Computed values

When the gas-phase reaction AlH2(NiPr2) → AlH3 + iPrN=CMe2 is calculated with PBE0-D3(BJ) (remark: not checked against measurements; the saddle lies below the separated products), the activation enthalpy at 298 K (one step) is 116.4 kJ/mol and the activation entropy at 298 K and 1 bar (one step) is -7 J/(mol K).
When an isolated pair of neutral Pd and Pt atoms (lowest electronic state found, relative to the separate atoms) is calculated with scalar-relativistic r²SCAN (remark: not checked against measurements; lacks spin-orbit coupling, which matters here), the interaction energy (1.8 Å apart) is 3.377 eV, the interaction energy (2 Å apart) is -0.977 eV and the interaction energy (2.2 Å apart) is -2.395 eV.
We ran ωB97X-D3(BJ) on gaseous Co(acac)⁺ (quartet, cation of: (acetylacetonato)cobalt) and found that its zero-point energy is 3.089 eV.
We ran ωB97M-V//ωB97X-D3(BJ) on the gas-phase dissociation InEtCl → InEt + Cl (remark: not checked against measurements) and found that its bond dissociation energy at 0 K is 2.90 eV.